| Formula | Symmetry | Case | Functional | Remark | Result |
|---|---|---|---|---|---|
| CaIrO3 | P6322 | Cr substituting for Ir, 1 in 6 | r²SCAN+rVV10 | - | substitution energy -4.49 eV |
| monoclinic HfTa<sub>4</sub>C<sub>3</sub>N | Cm, no. 8 | - | r2SCAN meta-GGA | - | density of states within about 0.4 eV of the Fermi level 0.388 states/eV per atom; energy of mixing from HfTa4N4 and HfTa4C4 in the I4/m structure 5.992 meV/atom |
| Sc2InN3 | Pmmn | (010) surface, 6.8 Å film | r²SCAN+SOC | - | ionization energy 4.02 eV |
| CaPdAgSi2 | I-4m2 | (100) surface, 8.4 Å film | rMS-RPBEl | doubtful | density of states within about 0.2 eV of the Fermi level 0.479 states/eV per atom |
| TlSbO4 | Cmmm | - | SOGGA | - | volume 13.2 Å³/atom |
| orthorhombic ordered Cd<sub>0.875</sub>Zn<sub>0.125</sub>S | Imm2, no. 44 | neutral interstitial Li atom (Li<sub>i</sub>), 32-atom simulation cell, with respect to the elemental phases | DFT (PBEsol) | - | formation energy -0.74 eV |
| orthorhombic NaO (sodium peroxide) | Immm, no. 71 | (010) surface, thickness t = 12.1 Å | HSEsol | - | calculated band gap 3.00 eV |
| Li4SrAs2 | R-3m | Bi substituting for As, 1 in 14 | BLYP+D3 | doubtful: it includes the strain energy of another functional's geometry | substitution energy 1.19 eV |